Rb2Cu2CrS4 (P42/mcm) by r2SCAN -> single-crystal elastic constant C11 75.3 GPa, single-crystal elastic constant C12 20.3 GPa, single-crystal elastic constant C13 20.8 GPa, single-crystal elastic constant C33 51.6 GPa, single-crystal elastic constant C44 16.0 GPa, single-crystal elastic constant C66 23.6 GPa